Computed values

intermetallic VPd$_2$Au$_2$ [I4/mmm], (110)-oriented surface, t$_{film}$ = 5.9 Å / optB88-vdW (remark: doubtful: it includes the strain energy of another functional's geometry) / surface energy σ 1.6 J/m2
intermetallic VAgAl$_2$ [P4/mmm], (110)-oriented surface, t$_{film}$ = 3.9 Å / r²SCAN+D3(BJ)-ATM / surface energy σ 1.7 J/m2
Mn3Fe2Co [Cmm2], (010) surface, 5.9 Å film / PBEsol (remark: doubtful) / surface energy σ 2.7 J/m2
Co5CuAl6 [Cmmm], (010) surface, 6.1 Å film / PBEsol / surface energy σ 2.2 J/m2
V2Al3 [P4132], (001) surface, 10.0 Å film / HSE06 (remark: doubtful: it includes the strain energy of another functional's geometry) / surface energy σ 1.8 J/m2
intermetallic NbMo$_8$ [I4/mmm], (110)-oriented surface, t$_{film}$ = 6.7 Å / r²SCAN+D3(BJ) / surface energy σ 3.6 J/m2
Mg2LaPd [Cmcm], (001) surface, 12.4 Å film / r²SCAN+SOC (remark: doubtful: it includes the strain energy of another functional's geometry) / surface energy σ 1.0 J/m2
indium selenide (In$_3$Se) [R$\bar{3}$m], (11$\bar{2}$0)-oriented surface, t$_{film}$ = 5.9 Å / r2SCAN / surface energy σ 0.3 J/m2
intermetallic SrSc$_4$Ni$_5$ [P4/mmm], (110)-oriented surface, t$_{film}$ = 9.0 Å / HSE12 (remark: doubtful: it includes the strain energy of another functional's geometry) / surface energy σ 1.1 J/m2
cesium scandium sulfide (CsScS$_2$) [R3m], (11$\bar{2}$0)-oriented surface, t$_{film}$ = 9.6 Å / PBEsol / surface energy σ 0.4 J/m2
intermetallic WMoAl$_2$ [P4mm], (110)-oriented surface, t$_{film}$ = 11.4 Å / mBEEF (remark: doubtful: it includes the strain energy of another functional's geometry) / surface energy σ 2.0 J/m2
Mg$_2$Pb$_3$S$_3$Se$_2$ [R3m], (11$\bar{2}$0)-oriented surface, t$_{film}$ = 8.1 Å / PET-OMAD-S (machine-learned potential) (remark: doubtful: the cells may differ in a second way, such as a distortion that only some of them made, so their differences needn't come from the stated change) / surface energy σ 0.4 J/m2
titanium nickel silicide (TiNiSi) [P$\bar{6}$2m], (10$\bar{1}$0)-oriented surface, t$_{film}$ = 15.7 Å / HSE06 (remark: doubtful: it includes the strain energy of another functional's geometry) / surface energy σ 2.8 J/m2
hafnium titanium nitride (HfTiN) [P3m1], (11$\bar{2}$0)-oriented surface, t$_{film}$ = 12.4 Å / PBEsol / surface energy σ 2.4 J/m2
intermetallic Fe$_2$Pd$_5$ [C2/c], (001)-oriented surface, t$_{film}$ = 10.5 Å / HISS (remark: doubtful: it includes the strain energy of another functional's geometry) / surface energy σ 1.6 J/m2
Pb$_3$CdSSe$_3$ [Cm], (010)-oriented surface, t$_{film}$ = 4.2 Å / PBEsol / surface energy σ 0.2 J/m2
Cd$_2$SnGeAs$_4$ [I$\bar{4}$2m], (100)-oriented surface, t$_{film}$ = 5.9 Å / r2SCAN / surface energy σ 0.6 J/m2
intermetallic AuAl [Pnma], (100)-oriented surface, t$_{film}$ = 12.4 Å / HSE06 (remark: doubtful: it includes the strain energy of another functional's geometry) / surface energy σ 1.2 J/m2
Ir6NiGa5 [Immm], (001) surface, 12.7 Å film / r2SCAN (remark: doubtful) / surface energy σ 1.5 J/m2
intermetallic IrRhNi$_2$Al$_4$ [P4/mmm], (110)-oriented surface, t$_{film}$ = 4.1 Å / PET-OMat-S (machine-learned potential) / surface energy σ 1.7 J/m2
Ta2W [P-3m1], (10-11) surface, 9.2 Å film / PBEsol / surface energy σ 3.6 J/m2
La2Fe2Al2C [C2/m], (010) surface, 6.3 Å film / MACE-MPA-0 (machine-learned potential) / surface energy σ 1.3 J/m2
Cd4SSe2Te [I-42m], (100) surface, 9.2 Å film / HSE06 (remark: doubtful: the cell's symmetry or starting geometry may have kept it from a lower structure) / surface energy σ 0.7 J/m2
intermetallic Ni$_3$In [P6$_3$/mmc], (0001)-oriented surface, t$_{film}$ = 4.2 Å / HSE06 (remark: doubtful: it includes the strain energy of another functional's geometry) / surface energy σ 1.0 J/m2